{"compound": "Cd6SSe6Sn2Te", "space_group": "Amm2", "method": "PET-OMAD-S (machine-learned potential)", "isotropic aggregate V_S [km/s]": 2.015, "elastic Debye temperature θ_D [K]": 234.4}
{"compound": "AlBIr3Y", "space_group": "P63/mmc", "method": "DFT-PBEsol", "isotropic aggregate V_S [km/s]": 2.868, "elastic Debye temperature θ_D [K]": 385.6}
{"compound": "Al2Co2Ti", "space_group": "R3m", "method": "DFT-PBEsol", "isotropic aggregate V_S [km/s]": 2.601, "elastic Debye temperature θ_D [K]": 371.5}
{"compound": "BiSc4Se2Te", "space_group": "I-4m2", "method": "PET-OMat-S (machine-learned potential)", "isotropic aggregate V_S [km/s]": 2.284, "elastic Debye temperature θ_D [K]": 264.5}
{"compound": "Co3FeNi6Pt4", "space_group": "Pm", "method": "EAM (force field)", "isotropic aggregate V_S [km/s]": 2.059, "elastic Debye temperature θ_D [K]": 301.1}
{"compound": "Al2Co3NiPtTi3", "space_group": "Cm", "method": "PET-OMat-S (machine-learned potential)", "isotropic aggregate V_S [km/s]": 2.648, "elastic Debye temperature θ_D [K]": 373.4}
{"compound": "AlMgO6SbZn", "space_group": "R3", "method": "DFT-PBEsol", "isotropic aggregate V_S [km/s]": 4.218, "elastic Debye temperature θ_D [K]": 647.2}
{"compound": "N4Ti3V", "space_group": "Pm-3m", "method": "SevenNet-l3i5 (machine-learned potential)", "isotropic aggregate V_S [km/s]": 4.569, "elastic Debye temperature θ_D [K]": 719.8}